formula & method & remark & thermochemical threshold energy at 0 K [eV] \\
\hline
the gas-phase dissociative ionization e⁻ + CHBr → CH⁺ + Br + 2 e⁻ & CCSD(T)//ωB97X-D3(BJ) & a ground state's spin is unsure; spin-contaminated & 13.86 \\
non-resonant production of the fragment ion pair Ni⁺ + O$_{2}$CH⁻ by electron impact on gaseous Ni(O$_{2}$CH) & ωB97M-V//ωB97X-D3(BJ) & not checked against measurements & 8.22 \\
GaH⁻ + H$_{2}$O⁺ ion-pair channel of gas-phase GaH(OH$_{2}$) under electron impact & PBE0-D3(BJ)//ωB97X-D3(BJ) & not checked against measurements & 12.47 \\
the gas-phase ion-pair formation e⁻ + Fe(CO)3(SMe2) → Fe(CO)2(SMe2)⁻ + CO⁺ + e⁻ & B2GP-PLYP-D3(BJ)//ωB97X-D3(BJ) & not checked against measurements; a ground state's spin is unsure; spin-contaminated & 15.34 \\